formula & case & functional & remark & surface binding energy of the solute relative to a substitutional site in bulk Cu, negative for binding, at the most stable site on either fracture surface [eV] \\
\hline
Pd impurity at the Σ5 (310)[001] symmetric tilt grain boundary in face-centered cubic Cu & Γ = 1/0.81 atoms/nm² & r2SCAN & not checked against measurements & -0.12 \\